DFT results

r2SCAN run on VFeSi in Pnma finished: shear modulus G = 88.1 GPa, tensile modulus = 226 GPa, Poisson coefficient = 0.28, density = 6.03 g/cm3, bulk modulus (K) = 171 GPa, universal anisotropy index (5G_V/G_R + K_V/K_R − 6) = 1.9